| Crystal | Symmetry | System | Theory | Remark | Result |
|---|---|---|---|---|---|
| oxygen atom at a regular site near the amorphous HfO2/amorphous InGaZnO4 interface | - | 5.6 Å into the amorphous HfO2 from interface 2, total charge +1, reaction: among the atoms of O-H, a step that breaks O-H and forms Zn-O, Hf-O, Hf-H and O-H | HSE | one path at one site in one model; not checked against measurements | reaction energy, ΔE -0.43 eV |
| cubic diamond (carbon) | - | substitutional Mg (Mg_C) | DD-RSH-CAM | - | Mg–C nearest-neighbour bond length for charge +1 1.86 Å; Mg off-site displacement, q = +1 0.03 Å; Mg–C nearest-neighbour bond length for charge 0 1.84 Å; Mg off-site displacement, q = 0 0.03 Å; Mg–C nearest-neighbour bond length for charge -1 1.82 Å; Mg off-site displacement, q = -1 0.01 Å |
| restructured clean β-Si3N4(0001) after N-to-Cl exchange of 2.0 N nm⁻² at 3 Cl per N removed | - | removal of one surface atom as SiCl4(g), surface area of 1.50 nm² per cell | r2SCAN+rVV10 | not checked against measurements; a rebuilt layer, which a real surface needn't reach; an upper bound | ΔE_rem (minimum over sites found, any ligands supplied by the surface) 9.54 eV |
| dissociation of adsorbed N(CH3)3 into CH3N(CH2)CH3* and H* on Al-terminated Al3Ta(110) | - | - | r2SCAN+rVV10//rev-vdW-DF2 | not checked against measurements | ΔEr (each adsorbed species calculated separately) 0.39 eV |
| NiSi (MnP prototype), (101) twin boundary, N interstitial | - | A = 1.01 nm² per solute | RPBE | not checked against measurements; the fracture surfaces are metastable | free-surface minus interface segregation energy per solute atom (Rice-Wang, negative = embrittling), with the most stable site on either fracture surface -1.17 eV |
| the reaction CH3CH2CH2CH3* → CH3CH2CH2CH2* + H* on Al/Ni-terminated NiAl(110) | - | - | RPBE//rev-vdW-DF2 | not checked against measurements | ΔEr (each adsorbed species calculated separately) 1.18 eV |
| pristine GaAs(110) | - | surface Ga atom (bonded to 3 As, and to Br of the adsorbate; 0.2 Å below the adsorbate-free surface's top heavy atom) beside reacted HBr (split into Br (on Ga) and H (on As)), 0.74 nm⁻² coverage | PBEsol ΔSCF on r2SCAN+rVV10 geometries | its lab check passed, but had no case like this; its calibration, in a metal, may not carry over; other products may be lower | Ga 2p3/2 core-electron binding energy (CEBE) from the adsorbate-free substrate's vacuum level on a scale anchored to one measured line 1121.45 eV |
| OH⁻-induced splitting of the Ga–O bond in a water-solvated gallium silicate cluster (Ga(OH)2(H2O)-OSi(OH)3) | - | hydrolytic pathway, 1 M etchant, 3 added explicit waters | B3LYP-D4/C-PCM | this method missed its lab check; the metal has fewer neighbors than in many solids, so may react far more easily than its film; the metal may hold too few waters; ωB97M-V's barriers on metals are below measured ones; forms with a further bridge, which can be much lower, were left out | rise in G at 25 °C evaluated between the same two points as the ωB97M-V barrier 65.3 kJ mol⁻¹ |
| interstitial H in non-crystalline Ga-Zn oxide of metal ratio Ga:Zn = 1:1 | - | site mean | HISS | a learned potential made the glass; not checked against measurements | Ec − E(+1/-1) (q = -1: hydride only) 0.00 eV |
| amorphous InGaZnO_x (In/Ga/Zn molar ratio 1/2/1) | - | O atom (bonded to 1 In, 2 Ga and 1 Zn at 1.84 to 2.25 Å), defect-free, melt-quenched sample 3 | r²SCAN | such values missed their lab check; a learned potential made the glass | ¹⁷O quadrupolar coupling constant C_Q 2.51 MHz; asymmetry parameter η of the electric field gradient tensor 0.79 |
| CH3/Ir(111), clean surface | - | coverage 0.98 × 10¹⁴ cm⁻², molecular state | rev-vdW-DF2 | - | shortest C_ads–Ir_surf bond distance 2.12 Å |
| α-aluminium oxide | - | vacancy-H pair (v_O–H_i), C1 geometry, q = -3 | PBEsol at r2SCAN's lattice | - | shortest H–Al bond length at the defect 1.624 Å |
| the aqueous cleavage of the Si-Si bond of Si(OSiH3)(SiH3)2-SiH3 (a cluster model of silicon under its native oxide) by HF2⁻ | - | 3 further explicit waters, etchant at 1 mol/L, an alternative to the lowest path found, direct path with no adduct | PBE0-D3(BJ)/SMD//B3LYP-D4 | this method missed its lab check | overall free-energy barrier ΔG‡ (25 °C, largest climb from the reactants or any earlier minimum) 111.3 kJ mol⁻¹ |
| non-crystalline HfO2 with 6.7 surface OH groups per square nanometer | - | (cyclopentadienyl)tris(dimethylamido)hafnium adsorbed on a full inhibitor layer of butanethiol (bound by BuSH + OH* → C4H9S* + H2O; 3.3 per nm²), less one molecule per cell,, A = 1.19 nm² per cell | r2SCAN+rVV10 | one patch of a glass that a learned potential made | nearest-neighbor distance from the molecule's C to surface H 2.12 Å; vertical position of the precursor's Hf atom relative to the topmost non-hydrogen atom of the unperturbed layer, positive above 2.1 Å; Bader charge of the adsorbate 0.02 e |
| amorphous InGaZnO_x (In/Ga/Zn molar ratio 2/1/1) | - | Zn atom (bonded to 4 O at 1.95 to 2.14 Å), defect-free, melt-quenched sample 6 | LAK on r2SCAN geometries | such values missed their lab check; a learned potential made the glass | C_Q(⁶⁷Zn) -13.4 MHz |
| F atom elimination from PFBr2 upon gas-phase electron capture to leave the PBr2⁻ anion | - | - | CCSD(T)//ωB97X-D3(BJ) | not checked against measurements | thermochemical threshold Eth(0 K) 2.99 eV |
| gas-phase dissociative ionization e⁻ + SiH3(NHMe) → SiH2(NHMe) + H⁺ + 2 e⁻ | - | - | r2SCAN-D4//ωB97X-D3(BJ) | not checked against measurements | thermochemical threshold Eth(0 K) 17.21 eV |
| decomposition of chemisorbed or physisorbed TiI3 to surface-bound TiI2 and I on Si/Ti-terminated Ti5Si3(0001) | - | - | r2SCAN+rVV10//rev-vdW-DF2 | this method puts whole depositions too far uphill; run without spin, with rev-vdW-DF2's change with spin added; the program warned about an electronic state | ΔEr (each adsorbed species calculated separately) -0.59 eV |
| M-phase (P21/c) Hf0.5Zr0.5O2 (-111) film with 5 layers of metal ions and vacuum on both sides | - | Hf planes alternating with Zr planes, NH3 coverage: 3 per 44 Å² cell on each face | r2SCAN+rVV10 | not checked against measurements | surface energy per unit area (mean of both faces, relative to the crystal and free NH3 at 0 K) 0.28 J/m²; ΔE vs. bulk m-phase (P21/c) and free NH3 at 0 K 77.6 meV per cation; E_ads per NH3 on the clean slab (negative if exothermic) -1.048 eV |
| glassy phosphosilicate network of composition Si32P4O74 with 0.125 P atoms per Si | - | reaction P=O + NH3 → P(NH2)-OH of one molecule with one P=O bond, at one 1.45 Å double bond between the attacked P (bonded to 4 O) and O (bonded to 1 P), selected for its low transition state | r2SCAN+rVV10 | this method missed its lab check on reaction energies; the glass is a bond-switching model | reaction free energy (25 °C, 1 bar of each gas) 0.93 eV; reaction free energy (400 °C, 1 bar of each gas) 1.55 eV; reaction free energy (900 °C, 1 bar of each gas) 2.33 eV |
| AlN | P63mc | ordered alloy with Y on 1 of 6 Al sites, wurtzite structure, neutral Al5YN6 cell of symmetry P31m, in tension along [0001], other stresses relaxed | GGA-PBEsol | - | true stress in tension at 1% strain 2.52 GPa; true stress in tension at 2.5% strain 6.40 GPa; true stress in tension at 5% strain 12.9 GPa; true stress in tension at 7.5% strain 19.1 GPa; true stress in tension at 10% strain 24.7 GPa; true stress in tension at 12.5% strain 29.5 GPa |
| the gas-phase dissociative ionization e⁻ + Ta(SH)5 → Ta(SH)4 + SH⁺ + 2 e⁻ | - | - | PBE0-D3(BJ)//ωB97X-D3(BJ) | not checked against measurements | thermochemical threshold Eth(0 K) 12.88 eV |
| amorphous InGaZnO_x (In/Ga/Zn molar ratio 1/3/2) | - | O atom (bonded to 2 Ga and 1 Zn; 3.66 Å from the defect) at an O vacancy (charge 0; the missing O was bonded to 1 In, 1 Ga and 2 Zn; nearest metals Ga at 1.5 Å, Zn at 1.5 Å, Zn at 2.3 Å, In at 2.7 Å and Ga at 3.4 Å) | r²SCAN | such values missed their lab check; a learned potential made the glass | ¹⁷O quadrupolar coupling constant C_Q 4.39 MHz; asymmetry parameter η of the electric field gradient tensor 0.18 |
| a free-standing (112) film of 8 cation layers cut from tetragonal (P42/nmc) ZrO2 | - | indexed on a 3.6 × 3.6 × 5.2 Å cell, with 1 × (O added as a peroxide) on each face per 37 Å² cell | r2SCAN+rVV10 | not checked against measurements | average bond length of 2-fold coordinated surface O 2.03 Å; average Bader charge on surface O atoms bonded to 2 cations -1.25 e; average bond length of 3-fold coordinated surface O 2.11 Å; average Bader charge on surface O atoms bonded to 3 cations -1.31 e; mean bond length of peroxide O bound to 2 cations (at the surface) 2.22 Å; mean Bader charge of peroxide O bound to 2 cations (at the surface) -0.69 e |